First-principles data

[r²SCAN] triclinic NiAlMo8Ti2 (P-1, #2): longest Al bond length in the first coordination shell = 3.186 Å
[r²SCAN+rVV10] monoclinic AlB2N3 (Cm, #8), external pressure of 1.5 GPa: longest Al bond length in the first coordination shell = 1.962 Å, ΔV/V_0 = -1.706 %
[PBEsol] orthorhombic Al2NiNd (Cmcm, #63), -2% [001] uniaxial strain: longest Al bond length in the first coordination shell = 2.786 Å
[r²SCAN] Sr2NiAuAl4 (Amm2), -1% biaxial strain in the (001) plane: longest Al bond length in the first coordination shell = 2.980 Å, lattice strain perpendicular to the (001) planes = 0.696 %
[r²SCAN] Al2SiO5 (Pnnm): longest Al bond length in the first coordination shell = 2.072 Å
[r²SCAN] Ta16AlGa (C2/m), at 2.5 GPa: longest Al bond length in the first coordination shell = 3.400 Å, ΔV/V_0 = -1.244 %